Simulation summary

Within r2SCAN, interstitial hydrogen close to the interface between pseudomorphic Al$_{0.25}$Ga$_{0.75}$As and GaAs(001) (distance from interface 1 5.7 Å into GaAs, charge +1 structure bonded to 1 As + 1 Ga, charge -1 structure bonded to 1 Ga) (remark: one site in one model; its depth differs with its charge; the same calculation in HSE06 missed its lab check) is found to have an effective correlation energy U (charge 0) of -0.73 eV.
Within HISS, interstitial oxygen close to the interface of a-HfO$_{2}$ on 1L WS$_{2}$ (0.1 Å into the monolayer WS2 from interface 1, bonded to 1 S at charge 0, bonded to 1 H + 1 Hf at charge -2) (remark: one site in one model; the defect moves or rebonds away from this site; the same calculation in HSE06 missed its lab check) is found to have an effective correlation energy U (charge -1) of -1.79 eV.
interstitial C near the SiO$_{2}$ interfaces with the +c and −c polar faces of 4H-SiC (interface model 3) (C-face (000$\bar{1}$) 4H-SiC/a-SiO$_{2}$, 0.6 Å into the SiO$_{2}$ from interface 2, nearest neighbours 1 C + 1 O at charge +2, 1 C + 1 H + 1 O + 1 Si at charge -2) was studied in r2SCAN (remark: one site in one model; includes a wider rearrangement of the stack; the defect moves or rebonds away from this site; a charge may be bound only by the small cell; the same calculation in HSE06 missed its lab check), where its effective correlation energy U (charge -1) equals -0.56 eV.
Within HSE06, interstitial H near the interface of Si3N4 on GaN(1-100) (1.3 Å into the amorphous Si3N4 from interface 2, bonded to 1 N at charge +1, bonded to 1 Si at charge -1) (remark: one site in one model; the H stays a proton, with its electrons on the stack's own atoms; its depth differs with its charge; this method missed its lab check) is found to have an effective correlation energy U (charge 0) of -2.68 eV.
a Si-site vacancy close to the SiO$_{2}$/Si$_{0.5}$Ge$_{0.5}$(001) interface with relaxed Si$_{0.5}$Ge$_{0.5}$ (3.3 Å deep in Si$_{0.5}$Ge$_{0.5}$ from interface 2, site coordinated by 2 Ge and 2 Si) was studied in HSE06 (remark: one site in one model; a nearby site is lower; a lower state of another sort isn't counted; includes a wider rearrangement of the stack; this method missed its lab check), where its effective correlation energy U (charge 0) equals 0.61 eV and its effective correlation energy U (charge -1) equals 0.42 eV.
Within TASK, H interstitial near the amorphous La$_{2}$O$_{3}$/amorphous HfO$_{2}$ interface (depth of 0.1 Å in amorphous La$_{2}$O$_{3}$ from interface 1, 1 O neighbor(s) in charge state +1, 1 Hf and 2 La neighbor(s) in charge state -1) (remark: one site in one model; the H stays a proton, with its electrons on the stack's own atoms; the same calculation in HSE06 missed its lab check) is found to have an effective correlation energy U (charge 0) of -2.17 eV.
Within HSE06, a gallium vacancy near the interface of HfO$_{2}$ with the (0001) surface of GaN (4.2 Å into GaN from interface 2, N-face GaN (000$\bar{1}$) / HfO$_{2}$, 4-fold N coordination) (remark: one site in one model; the defect moves or rebonds away from this site; includes a wider rearrangement of the stack; this method missed its lab check) is found to have an effective correlation energy U (charge +2) of -0.17 eV.
Within r2SCAN, a vacant indium site near the boundary between the Al$_{2}$O$_{3}$ overlayer and arsenic-terminated In$_{0.5}$Ga$_{0.5}$As(001) (8.4 Å deep in In$_{0.5}$Ga$_{0.5}$As at the lower interface 2, As-terminated In$_{0.5}$Ga$_{0.5}$As(001)/Al$_{2}$O$_{3}$, 4 As neighbours) (remark: one site in one model; the defect moves or rebonds away from this site; not converged with the cell's size; the same calculation in HSE06 missed its lab check) is found to have an effective correlation energy U (charge +2) of -0.41 eV and an effective correlation energy U (charge +1) of 0.79 eV.
Within TASK, Sn_Ga near the a-Al$_{2}$O$_{3}$/a-InGa$_{3}$Zn$_{2}$O$_{8}$ interface (d = 0.7 Å from interface 1 into a-InGa$_{3}$Zn$_{2}$O$_{8}$, local coordination 4 × O) (remark: one site in one model; includes a wider rearrangement of the stack; not converged with the cell's size; the same calculation in HSE06 missed its lab check) is found to have an effective correlation energy U (charge 0) of -0.69 eV.
Within TASK, molybdenum on the aluminum site near the a-Al$_{2}$O$_{3}$/1L-MoS$_{2}$ interface (d = 5.0 Å from interface 1 into a-Al$_{2}$O$_{3}$, local coordination 4 × O) (remark: one site in one model; includes a wider rearrangement of the stack; not converged with the cell's size; the same calculation in HSE06 missed its lab check) is found to have an effective correlation energy U (charge +2) of 1.16 eV.
a near-interfacial V_O center in the SiO$_{2}$ (amorphous)/β-Ga$_{2}$O$_{3}$(010) stack (d = 5.8 Å from interface 1 into a-SiO$_{2}$, local coordination 2 × Si) was studied in r2SCAN (remark: one site in one model; includes a wider rearrangement of the stack; not converged with the cell's size; the same calculation in HSE06 missed its lab check), where its effective correlation energy U (charge +1) equals -1.37 eV.
an interstitial C atom close to the interface between Al$_{2}$O$_{3}$ and 4H-SiC(0001) (0.6 Å from interface 2 on the amorphous Al$_{2}$O$_{3}$ side, C face (000$\bar{1}$) of 4H-SiC, q = +2: 1 C + 1 O bonds, q = -4: 1 Al + 1 C + 1 O bonds) was studied in HISS (remark: one site in one model; includes a wider rearrangement of the stack; the same calculation in HSE06 missed its lab check), where its effective correlation energy U (charge +1) equals -2.22 eV and its effective correlation energy U (charge 0) equals 4.52 eV.
nitrogen on the oxygen site near the interface of SiO$_{2}$ on polar-face Al$_{0.25}$Ga$_{0.75}$N (interface 2 between Al$_{0.25}$Ga$_{0.75}$N (N face, (000$\bar{1}$)) and amorphous SiO$_{2}$, 2.5 Å into the SiO$_{2}$, 2 Si nearest neighbours) was studied in r2SCAN (remark: one site in one model; includes a wider rearrangement of the stack; not converged with the cell's size; the same calculation in HSE06 missed its lab check), where its effective correlation energy U (charge +1) equals 0.41 eV.
Within HISS, O interstitial near the amorphous HfO$_{2}$/amorphous InGa$_{3}$Zn$_{2}$O$_{8}$ interface (2.5 Å deep in amorphous HfO$_{2}$ measured from interface 1, +2 state with 2 Hf and 1 O neighbours, -2 state with 3 Hf and 1 Zn neighbours) (remark: one site in one model; the defect moves or rebonds away from this site; the same calculation in HSE06 missed its lab check) is found to have an effective correlation energy U (charge 0) of 1.99 eV.
Within DD-PBE0, interstitial O in amorphous Ga-Zn-O with an Ga/Zn atomic ratio of 5/1 (site hosting a peroxide anion at net defect charge 0, cation–O distances 1.98 Å (Ga) and 2.02 Å (Zn) for one atom, 1.89 Å (Ga) and 2.06 Å (Zn) for the other) (remark: a learned potential made the glass; not checked against measurements, and a related check on crystals missed; a single hole may be bound too weakly; one site in one model; includes a lasting rearrangement of the glass) is found to have an effective correlation energy U of -0.90 eV.
interstitial hydrogen near the interface between Al$_{2}$O$_{3}$ and Si(001) (within amorphous Al$_{2}$O$_{3}$, 1.0 Å from interface 2 (Si (001), lower face, against Al$_{2}$O$_{3}$), bonding to 1 O for Q = +1 and to 1 Si for Q = -1) was studied in HISS (remark: one site in one model; its rebonding leaves an atom further out short of a bond; its depth differs with its charge; the same calculation in HSE06 missed its lab check), where its effective correlation energy U (charge 0) equals -2.57 eV.